Within r2SCAN+rVV10, CsBa2SnS4Cl (I4/mcm) is found to have a density of 4.25 g/cm³, an energy above competing phases of -16 meV/atom and a cohesive energy of 4.34 eV/atom. Experimentally, CsBa2SnS4Cl (α, monoclinic) has a density of 4.182 g/cm³ (calculated from X-ray cell).
Within DFT-r2SCAN, DyIrSn (P-62m) is found to have a volume of 20.9 Å³/atom.
orthorhombic ScSeBr (Pmmn) was studied in r2SCAN+rVV10, where its density equals 4.23 g/cm³, its energy above competing phases equals 2 meV/atom and its cohesive energy equals 4.76 eV/atom.
Nb2InC (P-3m1) was studied in DFT-r2SCAN, where its volume equals 16.2 Å³/atom.
tetragonal Ca2Sn2Si3O12 (I41/acd) (compare: mixture) was studied in RPBE, where its volume in RPBE equals 12.66 Å³ per atom and its formation energy in RPBE equals -2.304 eV per atom.
Within DFT-r2SCAN, CrVO4-type TiPO4 is found to have a density of 3.55 g/cm³, an energy above competing phases of 19 meV/atom and a cohesive energy of 6.02 eV/atom.
Within a learned potential, in random cells that it relaxed and DFT didn't, TaVCoB5 (Cmcm) (pair: Ta V) is found to have an ordering energy by a learned potential of -16 meV per atom.
orthorhombic HfCoAs (Pnma) was studied in DFT-r2SCAN, where its shear modulus equals 101 GPa and its Young's modulus equals 258 GPa.